Simulation summary

* (103) Th2SbN2 surface (I4/mmm): r2SCAN (remark: perhaps lowered by a distortion) surface energy 0.85 J/m2